Calculated properties

The In(Ti) defect in anatase TiO2 [I41/amd] was studied in HSE, where its shortest In–O bond length, q = +2 equals 2.04 angstrom, its In off-site displacement, q = +2 equals 0.09 angstrom, its shortest In–O bond length, q = +1 equals 2.05 angstrom, its In off-site displacement, q = +1 equals 0.12 angstrom, its shortest In–O bond length, q = -1 equals 2.07 angstrom and its In off-site displacement, q = -1 equals 0.00 angstrom.